## Al(C2H5)3 adsorbed on Al-terminated θ-CuAl2(001) precovered with 3.3 (Cp) per nm², 1.83 nm² cell
rev-vdW-DF2 results
internal Al-C bond length of the adsorbate: 2.00 angstrom
length of the longest C-C bond within the adsorbed species: 1.54 angstrom